matlockite-type BrFPb, Te_Br, 1 out of 8 by GGA-PBE (remark: doubtful: it includes the strain energy of another functional's geometry) => energy of substitution 2.59 eV